Calculated properties

crystal & case & method & remark & Ga 2p core-level shift (CLS) from the mean Ga binding energy in the pristine film [eV] \\
\hline
amorphous oxide with a metal composition of In:Ga:Zn = 1:4:1 & Ga atom (neighbours O at 1.86, 1.87, 1.95 and 2.17 Å; H at 1.75 Å; nearest metal Ga at 2.93 Å; 1.75 Å from the defect) at an O vacancy holding one H (charge +1; as H on metal; the missing O was bonded to 1 In, 1 Ga and 1 Zn; nearest metals Ga at 1.9 Å, In at 2.2 Å, Zn at 2.2 Å, Ga at 3.4 Å and Ga at 3.6 Å) & LAK ΔSCF on r²SCAN geometries & not checked against measurements; a learned potential made the glass; without the cell's charged background, about 0.2 eV higher per unit of positive charge & 0.46 \\